Simulation summary

1. BiGeTe₃ (P3̄1m): r2SCAN+D4 ρ 6.40 g/cm³, decomposition energy (negative if stable) -33 meV per atom
2. BaBiSe2F (P4/nmm): optB86b-vdW ρ 6.43 g/cm³, decomposition energy (negative if stable) 31 meV per atom
3. CaHgO₄Zn₂ (I4̄2m): r²SCAN ρ 6.30 g/cm³, decomposition energy (negative if stable) 170 meV per atom, atomization energy per atom 3.70 eV per atom
4. KO₆SrWY (F4̄3m): r²SCAN ρ 5.81 g/cm³, decomposition energy (negative if stable) 25 meV per atom, atomization energy per atom 6.14 eV per atom
5. CsCl-type RhZn: r²SCAN ρ 10.50 g/cm³, decomposition energy (negative if stable) -40 meV per atom, atomization energy per atom 3.89 eV per atom, DOS at the Fermi level 0.47 per eV per atom
6. NdBi2 (Cmcm), no spin: r2SCAN+rVV10 ρ 10.18 g/cm³, DOS at the Fermi level 0.411 per eV per atom
7. B₄BaS₇ (Pmn2₁): r2SCAN+rVV10 ρ 3.40 g/cm³, decomposition energy (negative if stable) -17 meV per atom, atomization energy per atom 4.98 eV per atom
8. GeMgRb₂Te₄ (I4̄2m): r2SCAN+rVV10 ρ 4.67 g/cm³, decomposition energy (negative if stable) -23 meV per atom, atomization energy per atom 3.06 eV per atom
9. rhombohedral BiFeO₃: r2SCAN+U ρ 8.29 g/cm³; vs measured: density 8.4 g/cm³
10. O₅PSb (C2/c): r2SCAN+rVV10 ρ 4.49 g/cm³, decomposition energy (negative if stable) -104 meV per atom, atomization energy per atom 4.90 eV per atom
11. Ni2In-type MnNiSi: r²SCAN ρ 6.59 g/cm³, decomposition energy (negative if stable) 71 meV per atom, atomization energy per atom 4.64 eV per atom, DOS at the Fermi level 0.46 per eV per atom
12. NiS₆Ti₃ (R3̄): r²SCAN ρ 3.81 g/cm³, decomposition energy (negative if stable) -2 meV per atom, atomization energy per atom 5.04 eV per atom, DOS at the Fermi level 0.43 per eV per atom
13. Au₂Ga₃Pd (Pmc2₁): r²SCAN ρ 11.72 g/cm³, decomposition energy (negative if stable) 30 meV per atom, atomization energy per atom 3.58 eV per atom, DOS at the Fermi level 0.21 per eV per atom
14. AlCa₂FeO₅ (Ima2): r2SCAN+U ρ 3.73 g/cm³, decomposition energy (negative if stable) -1 meV per atom; vs measured: density 3.77 g/cm³ (celite, 298 K)
15. Nb2CS MAX phase (P63/mmc): r²SCAN ρ 6.91 g/cm³, decomposition energy (negative if stable) 18 meV per atom, atomization energy per atom 6.80 eV per atom, DOS at the Fermi level 0.44 per eV per atom
16. BiInO₂ (P6₃/mmc): r2SCANh ρ 8.90 g/cm³, decomposition energy (negative if stable) 85 meV per atom
17. B2 LuMg (Pm-3m): r²SCAN ρ 6.44 g/cm³, decomposition energy (negative if stable) -6 meV per atom, atomization energy per atom 3.07 eV per atom, DOS at the Fermi level 1.00 per eV per atom
18. TlAgTe3 (C2/c): r²SCAN ρ 6.91 g/cm³, decomposition energy (negative if stable) 37 meV per atom, atomization energy per atom 2.47 eV per atom
19. MgNd₂ (Cmcm): r2SCAN+rVV10 ρ 5.53 g/cm³, decomposition energy (negative if stable) 3 meV per atom, DOS at the Fermi level 0.98 per eV per atom
20. Fe2(SO4)3 (P21/c): r2SCAN+U ρ 3.18 g/cm³, decomposition energy (negative if stable) -81 meV per atom; vs measured: Fe2(SO4)3 (phase not stated): density 3.097 g/cm³ (specific gravity at 60/60 F)
21. PtScSn (P6̄2c): r²SCAN ρ 10.20 g/cm³, decomposition energy (negative if stable) 29 meV per atom, atomization energy per atom 5.38 eV per atom, DOS at the Fermi level 0.43 per eV per atom
22. Mo2SeS3 (P3m1): r2SCAN+rVV10 ρ 5.44 g/cm³, decomposition energy (negative if stable) 7 meV per atom, atomization energy per atom 4.91 eV per atom
23. CuAu-I-type IrMn: r²SCAN ρ 15.08 g/cm³, decomposition energy (negative if stable) -130 meV per atom, DOS at the Fermi level 0.48 per eV per atom
24. Ga₂O₆Sr₃ (R3̄): r²SCAN ρ 4.64 g/cm³, decomposition energy (negative if stable) 45 meV per atom, atomization energy per atom 5.18 eV per atom
25. BGaNb₄ (P4/mcc): r²SCAN ρ 8.13 g/cm³, decomposition energy (negative if stable) 22 meV per atom, atomization energy per atom 6.23 eV per atom, DOS at the Fermi level 0.63 per eV per atom
26. Cu₂Ga₂STe₃ (C2): r²SCAN ρ 5.68 g/cm³, decomposition energy (negative if stable) 30 meV per atom, atomization energy per atom 3.31 eV per atom
27. AgHg2GaSe4 (Cm): r2SCAN+rVV10 ρ 6.98 g/cm³, decomposition energy (negative if stable) 53 meV per atom, atomization energy per atom 2.64 eV per atom
28. AsNb (Pnma): r²SCAN ρ 7.71 g/cm³, decomposition energy (negative if stable) 69 meV per atom, atomization energy per atom 5.37 eV per atom, DOS at the Fermi level 0.36 per eV per atom; vs measured: AsNb (tetragonal, I41md): density 7.93 g/cm³
29. I₄Sr (P1̄): r²SCAN ρ 4.38 g/cm³, atomization energy per atom 2.53 eV per atom
30. La₃O₆Y (R3̄): r²SCAN ρ 5.71 g/cm³, decomposition energy (negative if stable) 4 meV per atom, atomization energy per atom 7.02 eV per atom
31. MnO₈W₂Y (P1̄): r2SCAN+U ρ 7.29 g/cm³, decomposition energy (negative if stable) 31 meV per atom
32. HfTi2N3 (Immm): GGA-PBEsol ρ 8.68 g/cm³, decomposition energy (negative if stable) 34 meV per atom, DOS at the Fermi level 0.39 per eV per atom